compound & symmetry & case & method & remark & Seebeck coefficient (1e+18 cm⁻³ doping, 600 K) [μV/K] & Seebeck coefficient (1e+19 cm⁻³ doping, 600 K) [μV/K] & Seebeck coefficient (1e+20 cm⁻³ doping, 600 K) [μV/K] & Seebeck coefficient (1e+21 cm⁻³ doping, 600 K) [μV/K] \\
\hline
beta-niobium(V) oxynitride & - & n-type carriers & r2SCAN + spin-orbit coupling & - & -706 & -508 & -321 & -176 \\
trigonal Ba$_3$CaGe$_2$O$_8$ & P-3m1 & hole carriers & HSE06 + spin-orbit coupling & The holes are so heavy that they may hop rather than move in bands, which the calculation assumes & 851 & 653 & 455 & 261 \\